First-principles data

HSE06 on r2SCAN geometries predicts that an extra Co atom in borosilicate glass with four B to 15 Si (mean over cells' lowest sites) (remark: not checked against measurements; the glass is a bond-switching model) has a double donor level (2+/+) above Ev of 2.73 eV, a donor level (+/0) above Ev of 5.05 eV and an acceptor level (0/-) above Ev of 5.61 eV.
r2SCAN+rVV10 gives a top Sc atom (originally bonded to 6 F) carrying 3 acac (the surface has 3 F fewer) on sixfold-coordinated site on ScF3(100) (in-plane supercell area: 1.62 nm2) (remark: a state may be metastable; crowded by its periodic images) a Bader partial charge on the scandium atom of 2.26 e, a total Bader charge on the ligands of -2.03 e, an outward relaxation of the Sc atom of -0.02 Å, a shortest Sc–surface bond length of 1.98 Å and a number of remaining Sc–surface bonds of 4.
transition-state theory on rev-vdW-DF2//r2SCAN+rVV10 gives the reaction MoCl5 → MoCl4* + Cl* at a full inhibitor layer of benzaldehyde (bound by benzaldehyde → C7H5O* + ½ H2; 2.0 per nm²) on bare Mo(110) (1.54 nm² cell, gas at 10 Pa) (remark: not checked against measurements; an upper limit; other bonds change too; the inhibitors move aside, over an unknown barrier; with estimated vibrations) a log10 of the net rate per site in s⁻¹ at 250 °C, ignoring competing reactions of 4.1, a log10 of the net rate per site in s⁻¹ at 400 °C, ignoring competing reactions of 4.1 and a log10 of the net rate per site in s⁻¹ at 550 °C, ignoring competing reactions of 4.0.
ωB97M-V//ωB97X-D3(BJ) predicts that the gas-phase DEA reaction CoOF2 + e⁻ → CoF2 + O⁻ (remark: not checked against measurements; unsure, as CCSD(T) disagrees) has a thermodynamic energy threshold E_thr at 0 K of -0.06 eV.
rev-vdW-DF2 gives TaNF3(ads) → TaNF2(ads) + F(ads) on ε-TaN(10-11) (N termination) a Ta–F distance in the transition state, breaking bond of 3.06 Å, a magnitude of the TS imaginary frequency with the slab atoms held fixed of 19 cm^-1, a net Bader charge of the adsorbate at the transition state of -0.96 e and a zero-point energy correction to the forward activation energy of -0.01 eV.
DFT-LDA gives 3L MoS2 (AbA BaB AbA) (anion positions in capital letters, lowest atomic plane first) (remark: not checked against measurements) a Δz between the facing atomic planes of layers 1 and 2 (bottom layer = 1) of 2.927 Å and a Δz between the facing atomic planes of layers 2 and 3 (bottom layer = 1) of 2.927 Å.
r2SCAN+rVV10//rev-vdW-DF2 predicts that Cl adlayer on the Si-terminated NbSi2(10-12) surface (periodic surface cell of 1.53 square nanometres) (remark: not checked against measurements; the surface itself rearranges; at best metastable in rev-vdW-DF2; may be far too high, as forms that rebuild the surface were set aside) has an E_f per adsorbate at 13.0 nm⁻² (average, referenced to Cl2(g)) of -1.49 eV.
GGA-PBEsol predicts that Heusler Rh2CuSn (space group Fm-3m) (geometry optimized at the r²SCAN level) has a vF (Fermi-surface average) of 6.80 ×10⁵ m/s.